First-principles data

Calculations on the reaction IrCp(CO)2* → Ir(cyclo[CCHCHCHCH])(CO)2* + H* on Ir(111) precovered with 5.6 NH per nm² (1.61 nm² cell) with harmonic transition-state theory on optB88-vdW//rev-vdW-DF2 (remark: the same calculation in rev-vdW-DF2 missed its lab check on clean surfaces' barriers; the layer rearranges into a lower form than its reference; the layer has a lower arrangement that the search missed; counts from the reactant's rearranged layer; the top may be too high, as its layer is in a higher form than the reactant's; the search may have missed a lower arrangement of the layer; may be too fast, as any rise to the separated fragments isn't counted) yield a log10 of the forward rate constant in s⁻¹ (200 °C) of -1.1, a log10 of the forward rate constant in s⁻¹ (300 °C) of 1.3 and a log10 of the forward rate constant in s⁻¹ (400 °C) of 3.0.
Calculations on the reaction Rh(MeCp)(chd)* → Rh(cyclo[C(CH2)CHCHCHCH])(chd)* + H* on Rh(211) precovered with 7.9 O per nm² (1.78 nm² cell, chd: 1,3-cyclohexadiene) with harmonic transition-state theory on optB88-vdW//rev-vdW-DF2 (remark: the same calculation in rev-vdW-DF2 missed its lab check on clean surfaces' barriers; the layer rearranges into a higher form than its reference, and a lower one may exist; an adsorbate's ring lies on the surface, and has nearly left its metal; may be too fast, as any rise to the separated fragments isn't counted) yield a log10 of the forward rate constant in s⁻¹ (200 °C) of 8.2, a log10 of the forward rate constant in s⁻¹ (300 °C) of 9.0 and a log10 of the forward rate constant in s⁻¹ (400 °C) of 9.5.
With harmonic transition-state theory on RPBE//rev-vdW-DF2, we obtain for the reaction AlBr2* → AlBr* + Br* on Mo(110) (remark: no saddle, as the path falls straight to the products) a log10 of the forward rate constant in s⁻¹ (200 °C) of 13.0, a log10 of the forward rate constant in s⁻¹ (300 °C) of 12.8, a log10 of the forward rate constant in s⁻¹ (400 °C) of 12.7 and a log10 of the backward rate constant in s⁻¹ (300 °C, per site at unit coverages) of 5.7.
With harmonic transition-state theory on r2SCAN+rVV10//rev-vdW-DF2, we obtain for H abstraction from SiH4* forming SiH3* and H* on Ru(10-15) functionalized with 1.8 acac per nm² (1.69 nm² cell, acac: acetylacetonate) (remark: the same calculation in rev-vdW-DF2 missed its lab check on clean surfaces' barriers; an adsorbed state may be short-lived; it may split as it lands) a log10 of the forward rate constant in s⁻¹ (200 °C) of 12.8, a log10 of the forward rate constant in s⁻¹ (300 °C) of 12.8 and a log10 of the forward rate constant in s⁻¹ (400 °C) of 12.8.
Calculations on the cleavage of CH3CH(CH2)CH3* into CH3C(CH2)CH3* and H* on Al/Cu-terminated η2-CuAl(001) (setting with b shortest and a longest) with harmonic transition-state theory on optB88-vdW//rev-vdW-DF2 (remark: the same calculation in rev-vdW-DF2 missed its lab check on barriers; the barrier may be too low, as DFT didn't follow the whole path) yield a log10 of the forward rate constant in s⁻¹ (200 °C) of 3.9, a log10 of the forward rate constant in s⁻¹ (300 °C) of 5.6, a log10 of the forward rate constant in s⁻¹ (400 °C) of 6.7 and a log10 of the backward rate constant in s⁻¹ (300 °C, per site at unit coverages) of 6.5.
Calculations on the reaction Al(N(CH3)2)2(iPr-amd)* → Al(N(CH3)2)2* + iPr-amd* on Al/Cu-terminated θ-CuAl2(101) (iPr-amd: N,N'-diisopropylacetamidinate) with harmonic transition-state theory on rev-vdW-DF2 (remark: this method missed its lab check on barriers; the surface itself rearranges; DFT didn't follow the whole path) yield a log10 of the forward rate constant in s⁻¹ (200 °C) of -1.2, a log10 of the forward rate constant in s⁻¹ (300 °C) of 1.1, a log10 of the forward rate constant in s⁻¹ (400 °C) of 2.8, a log10 of the backward rate constant in s⁻¹ (300 °C, per site at unit coverages) of 0.1 and a log10 of the reaction probability per collision from the gas (300 °C) of -4.7.
Calculations on the decomposition of chemisorbed or physisorbed RuH(PF3) to surface-bound Ru(PF3) and H on Al/Ru-terminated RuAl(110) with harmonic transition-state theory on RPBE//rev-vdW-DF2 (remark: a ligand is bound by another atom than usual; the barrier may be far too high, as the path may not begin at the reactant's lowest pose) yield a log10 of the forward rate constant in s⁻¹ (200 °C) of 9.2, a log10 of the forward rate constant in s⁻¹ (300 °C) of 10.0 and a log10 of the forward rate constant in s⁻¹ (400 °C) of 10.6.
With harmonic transition-state theory on r2SCAN+rVV10//rev-vdW-DF2, we obtain for CH3CH2CH2CH3* → CH3CH2CH2CH2* + H* on Si-terminated HfSi(210) (b < c < a) (remark: the same calculation in rev-vdW-DF2 missed its lab check on barriers) a log10 of the forward rate constant in s⁻¹ (200 °C) of 2.3, a log10 of the forward rate constant in s⁻¹ (300 °C) of 4.0, a log10 of the forward rate constant in s⁻¹ (400 °C) of 5.2, a log10 of the backward rate constant in s⁻¹ (300 °C, per site at unit coverages) of 9.0 and a log10 of the reaction probability per collision from the gas (300 °C) of -7.0.
With harmonic transition-state theory on rev-vdW-DF2, we obtain for the reaction CoCp(CO)2* → Co(cyclo[CCHCHCHCH])(CO)2* + H* on Si-terminated CoSi2(111) precovered with 5.4 CH3 per nm² (1.49 nm² cell) (remark: this method missed its lab check on clean surfaces' barriers; the surface itself rearranges; may be too fast, as any rise to the separated fragments isn't counted) a log10 of the forward rate constant in s⁻¹ (200 °C) of 6.4, a log10 of the forward rate constant in s⁻¹ (300 °C) of 7.9, a log10 of the forward rate constant in s⁻¹ (400 °C) of 9.0 and a log10 of the reaction probability per collision from the gas (300 °C, if the layer doesn't block it) of -1.5.
With harmonic transition-state theory on RPBE//rev-vdW-DF2, we obtain for the reaction N2* → 2 N* on Al-terminated D023-ZrAl3(110) a log10 of the forward rate constant in s⁻¹ (200 °C) of 10.0, a log10 of the forward rate constant in s⁻¹ (300 °C) of 10.5, a log10 of the forward rate constant in s⁻¹ (400 °C) of 10.9, a log10 of the backward rate constant in s⁻¹ (300 °C, per site at unit coverages) of -6.9 and a log10 of the reaction probability per collision from the gas (300 °C) of -7.1.